Bi1 K3 O9 Ta2 [P-3m1, No. 164], +1.5% biaxial strain parallel to (0001) | DFT (r2SCAN) | cell volume per atom: 13 Å³ per atom